[r²SCAN] (0001)-oriented C2Hf4In3 surface (No. 194): E_surf = 0.72 J m-2
[r²SCAN+rVV10] (100)-oriented rock salt OSr surface: E_surf = 0.76 J m-2
[r²SCAN] (31-1)-oriented Co5Ni2 surface (No. 12): E_surf = 2.27 J m-2
[r²SCAN] (001)-oriented CaLu2O4 surface (No. 62): E_surf = 1.09 J m-2
[r²SCAN] Ca2VO4 (Pbam), (101) surface: E_surf = 0.79 J m-2
[r²SCAN] (100)-oriented BaNaO6SnTa surface (No. 129): E_surf = 1.48 J m-2
[r²SCAN] (101)-oriented IrReSi2 surface (No. 4): E_surf = 2.05 J m-2
[r²SCAN] RaIrGa4 (Pmma), (001) surface: E_surf = 0.62 J m-2
[r²SCAN+rVV10] La2RuIr5 (P-3m1), (01-12) surface: E_surf = 2.23 J m-2
[r²SCAN] (0001)-oriented LiNi2Sn2 surface (No. 164), non-spin-polarized: E_surf = 1.08 J m-2
[r²SCAN+rVV10] (40-1)-oriented ClI2Y2 surface (No. 12) (remark: perhaps lowered by a distortion): E_surf = 0.20 J m-2
[r²SCAN] CaBiZnVO6 (Pnma), (101) surface: E_surf = 0.73 J m-2
[r²SCAN] Ca9Y2O12 (C2/m), (112) surface: E_surf = 0.79 J m-2
[r²SCAN] (211)-oriented Ge13Rh4Tm3 surface (No. 223): E_surf = 1.02 J m-2
[r²SCAN] (010)-oriented AlBCaO4 surface (No. 37): E_surf = 0.44 J m-2
[r²SCAN] (101)-oriented HNa3O2 surface (No. 62): E_surf = 0.49 J m-2
[r²SCAN] (0001)-oriented Mo3N6Zr surface (No. 193): E_surf = 1.32 J m-2
[r²SCAN] (100)-oriented HfPb2S6Th surface (No. 14): E_surf = 0.60 J m-2
[r²SCAN] (111)-oriented Al4Co5Si surface (No. 123): E_surf = 2.33 J m-2
[r²SCAN] (101)-oriented NiPd3 surface (No. 123): E_surf = 1.75 J m-2
[r²SCAN] (110)-oriented Co3ErSi2 surface (No. 74), non-spin-polarized: E_surf = 2.50 J m-2
[r²SCAN] (21-30)-oriented Pd5Sr surface (No. 191): E_surf = 1.39 J m-2
[r²SCAN] Co2FeAl (P4/mmm), (111) surface: E_surf = 2.53 J m-2
[r²SCAN] Ag4TiGe3Te8 (R-3m), (02-21) surface: E_surf = 0.29 J m-2